Y2Zn [I4/mcm] was studied in PBEsol, where its volume equals 25.8 Å³/atom.
FeF4 [Cmmm] (+1.5% uniaxial strain along [100]) was studied in r2SCAN (remark: not the ground state), where its largest spin moment on one atom equals 3.191 μB.
Within r²SCAN+D3(BJ), Mg2Ca2Si3Ge3 [Pm] is found to have an energy of mixing from CaMgSi3 and CaMgGe3 in the Pmn21 structure of -35.33 meV/atom.
CdRbAsBr3Cl3 [P1] was studied in PBEsol, where its lowest optical phonon at the zone centre (negative if imaginary) equals 28.97 cm⁻¹, its mean electronic relative permittivity equals 3.555 and its long-wavelength refractive index (mean over directions) equals 1.885.